{"compound": "Hf2ZrS2Se4", "space_group": "C2/m", "method": "r2SCAN+D3(BJ)", "average nearest-neighbor distance around Se (CN = 3) [angstrom]": 2.678}
{"compound": "HfTi2SiC4", "space_group": "P3m1", "method": "PET-OMat-S (machine-learned potential)", "bulk modulus B [GPa]": 157}
{"compound": "MoCoAl5", "space_group": "P4/mmm", "method": "optB88-vdW", "density of states within about 0.2 eV of the Fermi energy [states/eV per atom]": 0.668, "electron spin polarization in an energy window around EF [%]": -7.43, "maximum atom-resolved spin moment [Bohr magnetons]": 0.339}
{"compound": "Ba2SrH3O3Br3", "space_group": "R3", "method": "HSE06", "calculated smallest direct gap [eV]": 5.518}